PW6B95-D3(BJ)//ωB97X-D3(BJ) (ωB97X-V for some structures) run on the gas-phase protolysis WCl6 + CH3SH → W(CH3S)Cl5 + HCl (remark: the same calculation in ωB97M-V missed its lab check on activation energies) finished: ΔH‡(298 K) relative to separated reactants on the singlet surface = 77.6 kJ/mol
PBE0-D3(BJ)//ωB97X-D3(BJ) run on the gas-phase protolysis Sn(CH3)4 + HI → Sn(CH3)3I + CH4 (remark: the same calculation in ωB97M-V missed its lab check on activation energies) finished: ΔH‡(298 K) relative to separated reactants on the singlet surface = 60.8 kJ/mol
r²SCAN-D4//ωB97X-D3(BJ) run on vapor-phase conversion of SiH2ClCH3 and BH3 into SiH3Cl and BH2CH3 by exchange of ligands (remark: not checked against measurements) finished: ΔH‡(298 K) relative to separated reactants on the singlet surface = 35.7 kJ/mol
PW6B95-D3(BJ)//ωB97X-D3(BJ) run on gas-phase abstraction Ti(CH3)2Cp2 + CH3 → Ti(CH2)(CH3)Cp2 + CH4 (remark: the same calculation in ωB97M-V missed its lab check on activation energies) finished: doublet TS enthalpy relative to isolated reactants (T = 298 K) = 28.9 kJ/mol
ωB97M-V//ωB97X-D3(BJ) run on gas-phase reaction Mo(cyclo[CH2CHCHCHCHCHCH])(CO)2 + Si(NH2)(OSiH3)3 → MoH(NHSi(OSiH3)3)(cyclo[CH2CHCHCHCHCHCH])(CO)2, second reactant: a molecular model of an amino group on oxide; surface modeled: silicon oxynitride (remark: not checked against measurements) finished: ΔH‡(298 K) relative to separated reactants on the singlet surface = 11.5 kJ/mol
r²SCAN-D4//ωB97X-D3(BJ) run on gas-phase reaction Hf(CH3O)(MeCp)2(CH3) + cyclo[OSiH2OSiH2OSiH2] → Hf(OSiH2OSiH2OSiH2(cyclo[C(CH3)CHCHCHCH]))(CH3O)(MeCp)(CH3), second reactant: a molecular model of a siloxane ring of three Si; surface modeled: silica (remark: not checked against measurements; a far lower saddle may exist) finished: ΔH‡(298 K) relative to separated reactants on the singlet surface = 150.7 kJ/mol
r²SCAN-D4//ωB97X-D3(BJ) run on protolytic elimination of CH4 from SiCl(CH3)(NH2)2 + NH3 to form SiCl(NH2)3 in the gas phase (remark: the same calculation in ωB97M-V missed its lab check on activation energies) finished: ΔH‡(298 K) relative to separated reactants on the singlet surface = 140.8 kJ/mol
PBE0-D3(BJ)//ωB97X-D3(BJ) run on protolytic elimination of CH4 from SiH(CH3)3 + HBr to form SiHBr(CH3)2 in the gas phase (remark: the same calculation in ωB97M-V missed its lab check on activation energies) finished: ΔH‡(298 K) relative to separated reactants on the singlet surface = 121.4 kJ/mol
PBE0-D3(BJ)//ωB97X-D3(BJ) run on the gas-phase protolysis TaBr4Cl + HCl → TaBr3Cl2 + HBr (remark: the same calculation in ωB97M-V missed its lab check on activation energies) finished: ΔH‡(298 K) relative to separated reactants on the singlet surface = 5.0 kJ/mol
PW6B95-D3(BJ)//ωB97X-D3(BJ) (ωB97X-V for some structures) run on protolytic elimination of HCl from W(CH3O)Cl5 + CH3OH to form W(CH3O)2Cl4 in the gas phase (remark: the same calculation in ωB97M-V missed its lab check on activation energies; part of the path wasn't followed, so the barrier may be higher) finished: ΔH‡(298 K) relative to separated reactants on the singlet surface = 62.4 kJ/mol
ωB97M-V//ωB97X-D3(BJ) run on protolytic elimination of HCl from SiCl3I + HI to form SiCl2I2 in the gas phase (remark: this method missed its lab check on activation energies) finished: ΔH‡(298 K) relative to separated reactants on the singlet surface = 179.7 kJ/mol
PBE0-D3(BJ)//ωB97X-D3(BJ) run on gas-phase reaction MoCp2 + Si(OOH)(OSiH3)3 → MoH(OOSi(OSiH3)3)Cp2, second reactant: a molecular model of a hydroperoxide; surface modeled: silica (remark: not checked against measurements) finished: H(TS) − H(separated reactants) at 298 K on the triplet (S = 1) surface = 37.6 kJ/mol
PBE0-D3(BJ)//ωB97X-D3(BJ) run on the gas-phase protolysis Sn(CH3)2(OH)2 + H2O → Sn(CH3)(OH)3 + CH4 (remark: the same calculation in ωB97M-V missed its lab check on activation energies) finished: ΔH‡(298 K) relative to separated reactants on the singlet surface = 116.2 kJ/mol
ωB97M-V//ωB97X-D3(BJ) run on vapor-phase conversion of AlH(CH3)2 and SiF4 into AlH(CH3)F and SiF3CH3 by exchange of ligands (remark: not checked against measurements) finished: ΔH‡(298 K) relative to separated reactants on the singlet surface = 26.5 kJ/mol
r²SCAN-D4//ωB97X-D3(BJ) run on the gas-phase protolysis Ga(CH3)3 + HBr → Ga(CH3)2Br + CH4 (remark: the same calculation in ωB97M-V missed its lab check on activation energies) finished: ΔH‡(298 K) relative to separated reactants on the singlet surface = -9.0 kJ/mol
PW6B95-D3(BJ)//ωB97X-D3(BJ) run on gas-phase protolysis MoHCp2(OH) + H2O → MoCp2(OH)2 + H2 (remark: the same calculation in ωB97M-V missed its lab check on activation energies) finished: ΔH‡(298 K) relative to separated reactants on the singlet surface = 196.7 kJ/mol